PtPd4Co4Fe in #25
functional: PBEsol
density of electronic states g(E) within roughly 0.4 eV on either side of the Fermi level: 1.129 states/eV per atom
spin polarization around the Fermi energy: -66.75 %
largest on-site spin moment: 2.943 μB
excess enthalpy over a mechanical mixture of Pmmm FeCo4Pt5 and Pmmm FeCo4Pd5: -2.060 meV atom⁻¹

HfTiCN in #25, neutral antisite Hf on the Ti sublattice (next to 4 C and 2 N), 32-atom supercell
functional: HSE12s
density of electronic states g(E) within roughly 0.4 eV on either side of the Fermi level: 0.215 states/eV per atom